Calculations on LiCaSiB7 [Pmc21, #26] with r²SCAN yield a formation energy of -0.28 eV per atom.

Measurements on Cr2O3(H2O) (phase not stated) find a formation enthalpy of -358 kcal/mol (298 K). With r²SCAN+rVV10, we obtain for bracewellite (CrO(OH)) a formation energy of -1.98 eV per atom.

Calculations on SmAgSn [P63mc, #186] with PBE yield a formation energy of -0.63 eV per atom.

Calculations on ScRhZn2 [Fm-3m, #225] with r²SCAN yield a formation energy of -0.53 eV per atom.